Computed values

HfSn2TiS8 (space group C2/m) ((001)-plane biaxial strain: +1.2%) was studied in PBEsol, where its energy relative to the unstrained cell equals 1.677 meV/atom and its mean in-plane stress, positive in tension equals 1.052 GPa.
Within PET-OMat-S (machine-learned potential), Sc4CoCu2Ga (space group R-3m) (+2.4% biaxial strain parallel to (10-10), zero out-of-plane strain) is found to have an energy relative to the unstrained cell of 12.12 meV/atom and a mean in-plane stress, positive in tension of 4.493 GPa.
Within WC, Cd2Hg4S3Se3 (space group Cm) ((100)-plane biaxial strain: -1.6%) is found to have an energy relative to the unstrained cell of 1.609 meV/atom and a mean in-plane stress, positive in tension of -0.592 GPa.
Within SCAN+rVV10, MgCd2Zn2O5 (space group I-4m2) ((001)-plane biaxial strain: -1.6%) is found to have an energy relative to the unstrained cell of 1.478 meV/atom and a mean in-plane stress, positive in tension of -1.250 GPa.
Within PBEsol, Bi2TeO6 (space group Cmce) (-1% strain applied along the [010] axis) is found to have an energy relative to the unstrained cell of 0.540 meV/atom and a uniaxial stress, positive in tension of -1.089 GPa.
CoSn2 (space group I4/mcm) ((100)-plane biaxial strain: +0.8%) was studied in SevenNet-l3i5 (machine-learned potential), where its energy relative to the unstrained cell equals 0.883 meV/atom and its mean in-plane stress, positive in tension equals 0.929 GPa.
Cu2SiSe3 (space group Cc) ((100)-plane biaxial strain: +1.5%) was studied in PET-OMat-S (machine-learned potential), where its energy relative to the unstrained cell equals 3.921 meV/atom and its mean in-plane stress, positive in tension equals 1.933 GPa.
Within PET-OMAD-S (machine-learned potential), A15 Nb3In ((001)-plane biaxial strain: -2%) is found to have an energy relative to the unstrained cell of 10.10 meV/atom and a mean in-plane stress, positive in tension of -4.691 GPa.